formula, symmetry, system, functional, result, observed
TeSe₂, "C2, no. 5", -, HSE06+D3(BJ), calculated minimum direct band gap 1.108 eV, -
TiSiC₂, "P-4m2, no. 115", -, SCAN+rVV10, calculated minimum direct band gap 0.810 eV, -
MgSe, "R3m, no. 160", "+1.6% strain along the [1-100] axis, no transverse cell relaxation", HSE12, calculated minimum direct band gap 3.853 eV, "unstrained MgSe (zincblende, F-43m): band gap = 4.0 eV"
Zn₃Se₂Te, "P3m1, no. 156", -, HSE06, calculated minimum direct band gap 1.452 eV; hole eff. mass (directional harmonic avg.) 0.317 m₀, -
Mg₂BaO₃, "Immm, no. 71", -, r2SCAN, calculated minimum direct band gap 4.035 eV, -
GaIn₅N₆, "P2/m, no. 10", -, LAK, calculated minimum direct band gap 1.089 eV, -
SiS2, Pnnm, -, r2SCAN50, calculated minimum direct band gap 4.237 eV, -
Zn₂CdS₂Se, "C222, no. 21", +1% (001) biaxial strain, HSE06, calculated minimum direct band gap 1.792 eV; strain energy 1.413 meV per atom; half-trace of the in-plane stress tensor (compression negative) 1.095 GPa, -
LiRhSe2, R-3m, -, HSE06, calculated minimum direct band gap 1.867 eV; hole eff. mass (directional harmonic avg.) 0.930 m₀; G_Hill 27.58 GPa; E_VRH 71.81 GPa; C11 140.2 GPa; C12 52.20 GPa, -
Rb₂I₂BrCl, "Cm, no. 8", sheared by +2.25% between the [001] and [010] axes, B1WC, calculated minimum direct band gap 3.052 eV, -
BaSrWMoO8, I-4, -, DD-RSH-CAM+SOC, calculated minimum direct band gap 7.711 eV, -
zinc-blende CdSe, "F-43m, no. 216", +3% [111] uniaxial strain, HSE06, calculated minimum direct band gap 1.401 eV, "unstrained CdSe (zincblende, F-43m): band gap = 1.67 eV"